Compound	Case	Theory	Remark	Result
As_W defect 4.6 Å below the W(100) surface	-	BEEF-vdW on rescaled rev-vdW-DF2 geometries	the same calculation in rev-vdW-DF2 missed its lab check on pure metals	substitution energy (As taken from gaseous AsH3 minus 3/2 H2, W returned to solid W) 1.50 eV
Cu replacing one Si atom at a depth of 0.6 Å in Ni-terminated δ-Ni₂Si(100)	indices refer to a cell with b < a < c	RPBE on rescaled rev-vdW-DF2 geometries	the same calculation in rev-vdW-DF2 missed its lab check on pure metals; the clean slab may be magnetic	substitution energy (Cu taken from solid Cu, Si returned to solid Si) 1.91 eV
F in place of one Ir atom 3.5 Å below the Si-terminated IrSi(011) surface	axes b < a < c, F relaxes off the site	rev-vdW-DF2	this method missed its lab check on pure metals	substitution energy (F taken from gaseous HF minus ½ H2, Ir returned to solid Ir) 2.31 eV
Co_Ta defect 4.6 Å below the Ta(110) surface	-	r2SCAN+rVV10 on rescaled rev-vdW-DF2 geometries	the same calculation in rev-vdW-DF2 missed its lab check on pure metals; a lower magnetic state may have been missed	substitution energy (Co taken from ferromagnetic solid Co, Ta returned to solid Ta) 0.22 eV
Zr substituting for one Si atom in the outermost atomic layer of Si-terminated NiSi₂(111)	-	r2SCAN+rVV10 on rescaled rev-vdW-DF2 geometries	the same calculation in rev-vdW-DF2 missed its lab check on pure metals	substitution energy (Zr taken from solid Zr, Si returned to solid Si) 0.10 eV; segregation energy (from the like site 4.6 Å deep, negative if this site is favored) -0.33 eV
S-substituted C54-TiSi₂(111) (Si-terminated, one Si → S, site depth 0.6 Å)	axes chosen so that a < b < c	rev-vdW-DF2	this method missed its lab check on pure metals; the clean surface is partly reconstructed	substitution energy (S taken from gaseous H2S minus H2, Si returned to solid Si) -1.33 eV; segregation energy (from the like site 4.4 Å deep, negative if this site is favored) -1.19 eV
single Br-for-Nb substitution 4.1 Å under the terminating Si plane of NbSi₂(101̄2)	relaxed Br position: off-site	rev-vdW-DF2	this method missed its lab check on pure metals; a host atom moved far off its site	substitution energy (Br taken from gaseous HBr minus ½ H2, Nb returned to solid Nb) 5.49 eV
W in place of one Si atom 4.5 Å below the Si-terminated CoSi2(111) surface	-	BEEF-vdW on rescaled rev-vdW-DF2 geometries	the same calculation in rev-vdW-DF2 missed its lab check on pure metals; the thin clean slab is slightly more stable with its upper planes slid	substitution energy (W taken from solid W, Si returned to solid Si) 0.92 eV; segregation energy (from the like site 6.1 Å deep, negative if this site is favored) 0.02 eV